## carbon-doped oxide (SiCOH) with two CH3 for every three Si (amorphous Si27C18O45H54 model), reaction Si-CH3 + HCl → Si-Cl + CH4 of one molecule with one Si-CH3 bond, one bond chosen as representative, 1.84 Å long, coordination 3 O + 1 C at the attacked Si and 3 H + 1 Si at the leaving C, angles to the bond at that C 111°, 111°, 111°
transition-state theory on r2SCAN+rVV10 results
remark: not checked against measurements; the glass is a bond-switching model; no tunnelling or back reaction
log10 of the prefactor in s⁻¹ (including the zero-point term, 25 °C): 13.0
log10 of the rate constant in s⁻¹ (once the molecule is beside the bond, 400 °C): -1.5
log10 of the rate per bond in s⁻¹ (in equilibrium with the gas at 1 bar, 400 °C): -7.1
log10 of the prefactor in s⁻¹ (including the zero-point term, 400 °C): 12.9
log10 of the rate constant in s⁻¹ (once the molecule is beside the bond, 900 °C): 4.6
log10 of the rate per bond in s⁻¹ (in equilibrium with the gas at 1 bar, 900 °C): -1.6

## phosphosilicate glass with one P to eight Si (modelled as Si32P4O74), reaction Si-O + HF → Si-F + H-O of one molecule with one Si-O bond, at one 1.6 Å bond picked as typical, with the attacked Si bonded to 4 O, and the leaving O to 2 Si at an angle of 156° to the bond
transition-state theory on r2SCAN+rVV10 results
remark: not checked against measurements; the glass is a bond-switching model; no tunnelling or back reaction
log10 of the prefactor in s⁻¹ (including the zero-point term, 25 °C): 12.3
log10 of the rate constant in s⁻¹ (once the molecule is beside the bond, 400 °C): -1.0
log10 of the rate per bond in s⁻¹ (in equilibrium with the gas at 1 bar, 400 °C): -3.8
log10 of the prefactor in s⁻¹ (including the zero-point term, 400 °C): 11.8
log10 of the rate constant in s⁻¹ (once the molecule is beside the bond, 900 °C): 4.3
log10 of the rate per bond in s⁻¹ (in equilibrium with the gas at 1 bar, 900 °C): 0.1

## non-crystalline SiCN hydrogenated to 39 at.% H (cell formula Si36N22C28H54), reaction Si-C + H2O → Si-OH + H-C of one molecule with one Si-C bond, attack on Si bonded to 2 N and 2 C, cleaving one 1.92 Å bond to C that carries 1 H and 3 Si, at 93°, 102° and 146° to that bond, site chosen for low TS energy
transition-state theory on r2SCAN+rVV10 results
remark: not checked against measurements; the glass is a bond-switching model; no tunnelling or back reaction
log10 of the prefactor in s⁻¹ (including the zero-point term, 25 °C): 11.8
log10 of the rate constant in s⁻¹ (once the molecule is beside the bond, 400 °C): 3.8
log10 of the rate per bond in s⁻¹ (in equilibrium with the gas at 1 bar, 400 °C): 1.5
log10 of the prefactor in s⁻¹ (including the zero-point term, 400 °C): 10.8
log10 of the rate constant in s⁻¹ (once the molecule is beside the bond, 900 °C): 6.4
log10 of the rate per bond in s⁻¹ (in equilibrium with the gas at 1 bar, 900 °C): 3.2

## organosilicate glass (SiCOH) with one methyl group to each Si (modelled as Si22C22O33H66), reaction Si-O + HF → Si-F + H-O of one molecule with one Si-O bond, at one 1.63 Å bond picked for a low product, with the attacked Si bonded to 3 O and 1 C, and the leaving O to 2 Si at an angle of 135° to the bond
transition-state theory on r2SCAN+rVV10 results
remark: not checked against measurements; the glass is a bond-switching model; no tunnelling or back reaction
log10 of the prefactor in s⁻¹ (including the zero-point term, 25 °C): 12.9
log10 of the rate constant in s⁻¹ (once the molecule is beside the bond, 400 °C): 5.6
log10 of the rate per bond in s⁻¹ (in equilibrium with the gas at 1 bar, 400 °C): 0.3
log10 of the prefactor in s⁻¹ (including the zero-point term, 400 °C): 12.5
log10 of the rate constant in s⁻¹ (once the molecule is beside the bond, 900 °C): 8.4
log10 of the rate per bond in s⁻¹ (in equilibrium with the gas at 1 bar, 900 °C): 2.5